| crystal | symmetry | system | functional | result |
|---|---|---|---|---|
| Cu2CdSiTeSe3 | Cm | F on Se's site, site 4b at 0.36 0.28 0.22 | r²SCAN with HSE06 band edges | (0/+) CTL above the VBM 1.36 eV; donor ionization energy (0/+) 0.01 eV |
| diamond cubic silicon | - | Ga–Na defect pair (Ga_Si–Na_i) | HSE06 hybrid DFT | pairing energy ((Ga_Si–Na_i)^0 formed from Ga_Si^- + Na_i^+, isolated defects minus complex) 0.63 eV |